| Formula | Symmetry | Theory | ρ [g/cc] | Formation energy with respect to competing phases [meV per atom] | Cohesive energy (E_coh) [eV atom⁻¹] | D(EF) [per eV per atom] |
|---|---|---|---|---|---|---|
| tetragonal MnCuAs | P4/nmm | r2SCAN | 7.09 | 54 | 3.57 | 0.13 |